Compound  Space group  Theory  Result
trigonal HfTeSe  P3m1, #156  optB86b-vdW  sliding energy barrier 1.10 meV/Å²; sliding energy barrier (higher value if there are two interlayer gaps) 1.61 meV/Å²
trigonal RhTeCl  P$\bar{3}$m1, #164  vdW-DF-cx  sliding energy barrier 1.02 meV/Å²; sliding energy barrier (higher value if there are two interlayer gaps) 5.93 meV/Å²
monoclinic YSbI  C2/m, #12  r²SCAN+rVV10  sliding energy barrier 1.16 meV/Å²; sliding energy barrier (higher value if there are two interlayer gaps) 1.16 meV/Å²
PtTeIBr  P21/m  optB86b-vdW  sliding energy barrier 9.97 meV/Å²; sliding energy barrier (higher value if there are two interlayer gaps) 9.97 meV/Å²
orthorhombic GeSe  Cmc2$_{1}$, #36  r²SCAN+D4  sliding energy barrier 4.69 meV/Å²
3R-Ta$_{2}$CS$_{2}$  -  r²SCAN+rVV10  sliding energy barrier 1.65 meV/Å²; sliding energy barrier (higher value if there are two interlayer gaps) 1.65 meV/Å²